Compound & Space group & Method & Remark & Static permittivity & lab value \\
\hline
BaZnMnTe3 & Cmcm, #63 & r2SCAN+rVV10 and PBEsol+U & - & 18.3 & - \\
iodosodalite (Na4Al3Si3O12I) & - & r2SCAN & - & 5.2 & - \\
Si & P21/m, #11 & r2SCAN & - & 11.9 & Si (amorphous): static permittivity 12 \\
Ag2TeO3 & P21/c & r2SCAN & - & 11.8 & - \\
BaCuO2 & Cmcm & r2SCAN and HSE06 & - & 22.5 & - \\
Mg2TaN3 & C2/c, #15 & r2SCAN & - & 21.9 & - \\
LaFeF6 & Fm-3m & r2SCAN+U and HSE06 & has imaginary modes & 7.2 & - \\
SnS & P-1, #2 & r2SCAN and r2SCAN+rVV10 & - & 53.4 & SnS (orthorhombic, distorted NaCl, Pnma): static permittivity 32 \\
Bi2NiMnO6 & C2/c, #15 & r2SCAN+U and PBEsol+U & - & 48.0 & - \\
Ba2Cu2CoO2S2 & I4/mmm & r2SCAN and PBEsol+U & - & 17.6 & - \\
BeP2 & C2/c, #15 & r2SCAN & - & 9.3 & - \\
MgZnW2N4 & P-3m1 & r2SCAN & - & 21.6 & - \\
AgP3Se6 & C2, #5 & r2SCAN and r2SCAN+rVV10 & - & 41.1 & - \\
Ca4MnF10 & R-3m, #166 & r2SCAN+U and HSE06 & - & 8.7 & - \\
SrPd(SeO3)2 & C2/c, #15 & r2SCAN & - & 7.3 & - \\
SrMnN2 & P21/c, #14 & r2SCAN+U and HSE06 & - & 20.1 & - \\
Na4RuH6 & R-3c, #167 & r2SCAN & - & 10.1 & - \\
La2SeF4 & R-3m, #166 & r2SCAN & - & 15.8 & - \\
AgNb2O6 & P21/c, #14 & r2SCAN and HSE06 & - & 36.8 & - \\
Sr2ScGaSe5 & Cmc21, #36 & r2SCAN and r2SCAN+rVV10 & - & 14.1 & - \\
CaMnTe2 & P-3m1, #164 & r2SCAN+rVV10 and HSE06 & - & 16.4 & - \\
Ba3SrBiO6 & R-3, #148 & r2SCAN & - & 25.5 & - \\
MgRuO4 & P2/c, #13 & PBEsol+U & - & 25.5 & - \\
double perovskite Ba2InTaO6 & - & r2SCAN & - & 26.1 & static permittivity 37.2 (ceramic, microwave frequency) \\